Simulation summary

Crystal, Case, Functional, Remark, Result
wurtzite gallium mononitride, "(Liᵢ + Sc_Ga) complex, charge +1, atom: Li with 3 N at 1.90 to 1.94 Å and 6 Ga at 2.29 to 2.42 Å, part of the defect", PBEsol ΔSCF on r2SCAN geometries, "such values missed their lab check, which had only other elements", Li 1s core-level shift with respect to Li_Ga in the -2 charge state 3.47 eV
a-GeSe, one H2O molecule, rev-vdW-DF2 on r2SCAN+rVV10 geometries, "not checked against measurements; a learned potential made the glass; in some cells a lower path may be missing, or what the saddle joins is unconfirmed, or the barrier is only a lower bound for its path", "median Ea for permeation (highest transition state on the easiest route through the glass vs. the free gas, n = 5 cells) 0.78 eV; migration barrier from the lowest-energy site to the highest saddle point on the most favorable path through the glass, median across 5 simulation cells 1.13 eV"
single Pb adatom on monolayer MoTe₂, -, transition-state theory on HSE06//r2SCAN+rVV10, "the same calculation in r2SCAN+rVV10 missed its lab check on barriers; the prefactor is assumed, and may be tenfold off", jump rate per path along the easiest diffusion direction at 25 °C 1.7e+11 s⁻¹
wurtzite aluminium nitride, "(Zr_Al + O_N) complex, C1-symmetric defect with net charge -2", RPBE at r2SCAN's lattice, -, mean O–Al distance (defect O to 2 Al neighbours) 1.835 Å